Simulation summary

compound & symmetry & case & functional & remark & result \\
\hline
monoclinic BaLa$_2$HfO$_6$(001) slab & P2$_1$/c & 4.4 Å film & GGA-PBEsol & - & electron affinity (EA) 1.4 eV \\
In2TeSe & R3m & - & MACE-MPA-0+D3(BJ) (machine-learned potential) & without LO-TO splitting & highest phonon wavenumber at q = 0 (without LO–TO splitting) 202 cm^-1 \\
rhombohedral TaNb$_2$N$_3$(10-10) slab & R32 & 7.3 Å film & GGA-PBEsol & - & average nearest-neighbour interatomic distance 2.129 Å; distance between the top and bottom atomic planes of the slab 5.703 Å; shortest nearest-neighbor distance 2.033 Å \\
rhombohedral Al$_2$PSb & R3m & - & GGA-PBE & - & calculated E$_g$ (direct) 0.325 eV \\
monoclinic AgTePS & Cc & - & PET-OMAD-S (machine-learned potential) & - & Voigt–Reuss–Hill shear modulus 11.53 GPa; VRH-averaged elastic modulus E 29.73 GPa \\
MoTiBa3O8 & R3m & - & GGA-PBE & - & calculated electronic band gap 2.5 eV \\
TaGe2 & P6222 & (0001) surface, 11.2 Å film & r²SCAN & doubtful: it includes the strain energy of another functional's geometry & surface energy per unit area 1.9 J/m2 \\
monoclinic GeSiP$_2$ & Cm & two-dimensional (2D) nanosheet, 1 layer & PBE0@PBE & - & calculated electronic band gap 3.1 eV \\
Zn2SeTe & R3m & - & r²SCAN & - & lattice parameter a 4.170 Å; lattice parameter c 20.39 Å \\
monoclinic Mn$_3$Co$_2$Ni$_7$ & P2/m & $\mathrm{v_{Ni}}$[0] defect (site 4 of 5), 24-atom cell, from the pure elements & GGA-PBEsol & - & E$_f$ 2.2 eV \\
NiZnGa2 & P-3m1 & (10-10) surface, 6.7 Å film & GGA-PBEsol & - & average nearest-neighbour interatomic distance 2.348 Å; distance between the top and bottom atomic planes of the slab 4.880 Å; shortest nearest-neighbor distance 2.312 Å \\
orthorhombic TiNbMo$_2$ & Imm2 & - & WC & - & density of states N(E) averaged over approximately E$_F$ ± 0.2 eV 0.841 states/eV per atom; average v$_F$ 4.398 10⁵ m/s \\
NbCd3 & Pm-3m & (111) surface, 12.2 Å film & GGA-PBEsol & - & average nearest-neighbour interatomic distance 2.937 Å; distance between the top and bottom atomic planes of the slab 9.966 Å; shortest nearest-neighbor distance 2.877 Å \\
orthorhombic HfTi$_3$Si$_8$ & Amm2 & $\mathrm{v_{Ti}}$[0] defect (site 2 of 2), 36-atom cell & r²SCAN & - & average outward relaxation of the first-neighbor shell around the defect -0.094 Å; displacement d$_{max}$ of the most displaced host atom 0.156 Å \\
trigonal Cd$_2$SSe(11-20) slab & P3m1 & 4.2 Å film & AM05 & - & surface energy per unit area 0.3 J/m2 \\
orthorhombic Cs$_2$Rb$_2$Cl$_3$Br & Pmm2 & under +0.8% of biaxial strain in the (100) plane ({110} on the underlying tetragonal axes) & PBE+D3 & - & calculated largest gap near E$_F$ 4.516 eV; calculated E$_{LUMO}$ − E$_{HOMO}$ 4.516 eV \\